First-principles data

Formula, Space group, Method, Remark, Formation energy referenced to the Fm-3m phases of Na6CdCl8 and Li6CdCl8 [meV per atom]
Na2Li4CdCl8, I4/mmm, PBE, doubtful: the cell and its end members may not have kept one structure, 22.93